First-principles data

Calculations on Y₆Au₅Sn (Cmmm) with DFT (r2SCAN) yield a formation energy of -0.88 eV/atom. Calculations on U₂PuN₃ (Immm) with DFT (r2SCAN) yield a formation energy of -1.54 eV/atom. With DFT (r2SCAN), we obtain for BiRe₂O₆ (C2/c) a formation energy of -1.61 eV/atom. With DFT (r2SCAN), we obtain for CaY₂Zn₂ (Cmcm) a formation energy of -0.24 eV/atom. With DFT (r2SCAN), we obtain for RbPt₂O₃ (R-3m) a formation energy of -0.85 eV/atom. With r2SCAN+U, we obtain for KLaFeAmO6 (F-43m) a formation energy of -2.56 eV/atom. With DFT (r2SCAN), we obtain for Ni₄InSb₁₂ (Im-3) a formation energy of -0.10 eV/atom. Calculations on CsNF₆ (R-3m) with DFT (r2SCAN) yield a formation energy of -0.82 eV/atom. With r2SCAN+rVV10, we obtain for BaBiAs₂ (C2/m) a formation energy of -0.71 eV/atom. Calculations on RbEuPS₄ (P2₁/m) with r2SCAN+rVV10 yield a formation energy of -1.37 eV/atom. Calculations on Cs₂(SH)I (P2₁/m) with r2SCAN+rVV10 yield a formation energy of -1.29 eV/atom. With r2SCAN+rVV10, we obtain for C₆H₄N₂Se (P2₁/c) a formation energy of 0.18 eV/atom. With DFT (r2SCAN), we obtain for BaCaNi₄Ge₂ (P-6m2) a formation energy of -0.40 eV/atom. With r2SCAN+rVV10, we obtain for Fr₂Mg₂Te₃ (C2/m) a formation energy of -1.18 eV/atom. With DFT (r2SCAN), we obtain for Sc₃AgAl₃Sn₂ (P-62m) a formation energy of -0.47 eV/atom. With DFT (r2SCAN), we obtain for BaGa7 (C2/m) a formation energy of -0.21 eV/atom. Calculations on Ca₂LaInTe₄ (P2/m) with r2SCAN+rVV10 yield a formation energy of -1.53 eV/atom. Calculations on K₂Ba₂NpO₆ (C2/m) with DFT (r2SCAN) yield a formation energy of -2.74 eV/atom. With r2SCAN+rVV10, we obtain for Cs₂Pb₂TeSe₂ (C2/m) a formation energy of -0.89 eV/atom. With r2SCAN+rVV10, we obtain for La₄IrPtI₂ (P2/m) a formation energy of -1.30 eV/atom. Calculations on Ca3Pt3Ge (C2/m) with DFT (r2SCAN) yield a formation energy of -0.95 eV/atom. With r2SCAN+rVV10, we obtain for BaAg₈Te₆ (R-3) a formation energy of -0.27 eV/atom. With DFT (r2SCAN), we obtain for Zr₂CoPdCu (P2₁/m) a formation energy of -0.33 eV/atom. With DFT (r2SCAN), we obtain for TiNi₆Ga (P4/mmm) a formation energy of -0.38 eV/atom.